Calculated properties

trigonal Ga4Se3S (space group P3m1), C_Ga (site 4 of 4), +2% (0001) epitaxial strain, dopant fraction 1/16 by SevenNet-0+D3(BJ) (machine-learned potential) => substitution energy 4.01 eV